DFT results

When Ag9Au6KRb2 (Pnma, #62) is calculated with DFT (r2SCAN), the theoretical E_gap is 0.0 eV.

When LaCuZnP2 (P3m1) is calculated with DFT (r2SCAN), the theoretical E_gap is 0.3 eV.